DFT results

F-precovered Ir(211) (11.0 F per nm²) with adsorbed IrF₆, surface cell area 1.09 nm² | rev-vdW-DF2 (remark: a rough estimate, and no saddle; the path's top lies elsewhere) | E_pen through the adlayer (relative to the gas phase) 0.12 eV